First-principles data

When the (110) facet of stannite-type CZGSe (Cu$_2$Se$_2$ termination above ZnGeSe$_2$ and, on the other side, ZnGeSe$_2$ termination above Cu$_2$Se$_2$) is calculated with r2SCAN, the mean specific surface energy is 0.48 J/m² and the azimuthally averaged mean surface stress (tensile > 0) is 0.7 N/m.

We ran r2SCAN on the (211) facet of Cu$_2$O$_4$Sc [I4$_1$/a] (O termination above ScO and, on the other side, O termination above Cu) and found that its mean specific surface energy is 1.35 J/m² and its azimuthally averaged mean surface stress (tensile > 0) is 2.7 N/m.

We ran r2SCAN on the (0001) facet of C$_3$NTa$_6$ [R3] (half a layer of C termination above N and, on the other side, half a layer of C termination above 3 Ta, C and C) and found that its mean specific surface energy is 3.21 J/m² and its azimuthally averaged mean surface stress (tensile > 0) is -0.2 N/m.

When the (101) facet of O$_8$SiZr$_3$ [I$\bar{4}$2m] (O termination above Zr and O) is calculated with r2SCAN, the mean specific surface energy is 1.63 J/m², the height of occupied surface states above the valence-band maximum (VBM) is 0.13 eV, the onset of empty surface states below the bulk CB edge is 0.32 eV and the azimuthally averaged mean surface stress (tensile > 0) is 2.8 N/m.